Within LDA, the Zr2FeSi2(100) surface (#127) (6.1-Å-thick slab) is found to have a near-Fermi-level density of states (DOS, window half-width ≈ 0.2 eV) of 0.844 states/eV per atom. the Sc4HfAl2(10-11) surface (#166) (4.1-Å-thick slab) was studied in r2SCAN, where its near-Fermi-level density of states (DOS, window half-width ≈ 0.2 eV) equals 1.768 states/eV per atom. Within HSE06, the PtGaAl4(110) surface (#141) (4.2-Å-thick slab) is found to have a near-Fermi-level density of states (DOS, window half-width ≈ 0.2 eV) of 0.324 states/eV per atom. AuAg2Sn (#119) was studied in LDA, where its near-Fermi-level density of states (DOS, window half-width ≈ 0.2 eV) equals 0.220 states/eV per atom and its mean Fermi velocity ⟨vF⟩ equals 10.13 10⁵ m/s. A (100)-oriented film of BaPt4Si4 (film thickness ~13 Å, plane indexed on the ordered lattice, Pd replacing the outermost Pt atoms) was studied in HISS+SOC, where its near-Fermi-level density of states (DOS, window half-width ≈ 0.2 eV) equals 0.194 states/eV per atom. Within HSE06, the SrYO(110) surface (#12) (7.8-Å-thick slab) is found to have a near-Fermi-level density of states (DOS, window half-width ≈ 0.2 eV) of 0.623 states/eV per atom. Within PBEsol, the TaRuO4(110) surface (#109) (7.2-Å-thick slab) is found to have a near-Fermi-level density of states (DOS, window half-width ≈ 0.2 eV) of 0.521 states/eV per atom, a spin polarization around the Fermi energy of -24.64 % and a highest spin magnetic moment among all atomic sites of 0.611 μ_B. Ca2PdCuAl4 (#38) was studied in vdW-DF2, where its near-Fermi-level density of states (DOS, window half-width ≈ 0.2 eV) equals 0.421 states/eV per atom. The (10-10) face of Nb (niobium metal) (#194) (9.4-Å-thick slab) was studied in PBEsol, where its near-Fermi-level density of states (DOS, window half-width ≈ 0.2 eV) equals 1.220 states/eV per atom. Within PBEsol, Y8Al (I4/mmm) is found to have a near-Fermi-level density of states (DOS, window half-width ≈ 0.2 eV) of 1.626 states/eV per atom, a G_VRH of 21.73 GPa, a Young's modulus E in the Hill approximation of 56.09 GPa, an elastic tensor component C11 of 75.97 GPa, an elastic tensor component C12 of 19.12 GPa and an elastic tensor component C13 of 37.79 GPa. The (010) surface of Sc6SeS5 (C2/m) (11.0 Å film) was studied in HSE06, where its near-Fermi-level density of states (DOS, window half-width ≈ 0.2 eV) equals 0.269 states/eV per atom. BaMg2Ag2Ga2 (#166) was studied in PBEsol, where its near-Fermi-level density of states (DOS, window half-width ≈ 0.2 eV) equals 0.555 states/eV per atom.